Computed values

magnesium monoxide in Fm-3m, Nb at the Mg position (NbMg), defect charge +3, concentration 1e20 cm⁻³, carrier-phonon scattering not included by HSE06 (partly with r2SCAN force constants) + T-matrix and Boltzmann transport (remark: the same calculation in r2SCAN missed its lab check on dopants that give free carriers; the defect's scattering is probably a little low) -> average phonon-defect scattering rate at 2 THz 1.3 ns⁻¹, average phonon-defect scattering rate at 3 THz 8.9 ns⁻¹, average phonon-defect scattering rate at 4 THz 71 ns⁻¹, average phonon-defect scattering rate at 6 THz 170 ns⁻¹, average phonon-defect scattering rate at 8 THz 170 ns⁻¹, average phonon-defect scattering rate at 12 THz 230 ns⁻¹